First-principles data

| crystal | symmetry | system | functional | remark | ⁹¹Zr Fermi contact term A_iso [MHz] |
|---|---|---|---|---|---|
| monoclinic zirconium oxide | P21/c | complex of a N substitutional on O and a Ga substitutional on Zr, charge +1, spin 1/2, on the O site with 3 Zr at a mean 2.09 Å, about C1 symmetry, nucleus: Zr with 7 O at 2.02 to 2.37 Å, 3.29 Å from the atom with the most spin | DD-PBE0 on HSE06 geometries | this charge is never the stable one; the isotropic part is numerically unsure by about 3 MHz; the isotropic part lacks core polarization | -8.74 |
| ordered Hf0.5Zr0.5O2 | Pc | complex of a F substitutional on O and a F substitutional on O, polar orthorhombic phase, Hf and Zr in alternate (001) planes, charge +1, spin 1/2, on the O site with 1 Hf and 2 Zr at a mean 2.11 Å and the O site with 2 Hf and 1 Zr at a mean 2.11 Å, about C1 symmetry, nucleus: Zr with 7 O at 2.03 to 2.30 Å, 3.47 Å from the atom with the most spin | r2SCAN on HSE06 geometries | hardly checked against measurements for such a metal; this charge is never the stable one; much of the isotropic part may be the PAW potential's error; the isotropic part is numerically unsure by about 3 MHz; the orbital term is left out, and may be large; the isotropic part lacks core polarization; in a test radical the isotropic part was over 25% off the all-electron value | -4.94 |